Simulation summary

According to rev-vdW-DF2, the reaction SiBrN(CH3)2* → N(CH3)2* + SiBr* on Si-terminated C49-TiSi2(021) (axes a < c < b) has a N-Si separation at the saddle point for the dissociating bond of 2.43 Å, a ν‡ (magnitude of the imaginary frequency, fixed slab) of 118 1/cm, a net Bader charge of the adsorbate at the transition state of -0.85 e and a ΔZPE‡ (forward) of -0.04 eV.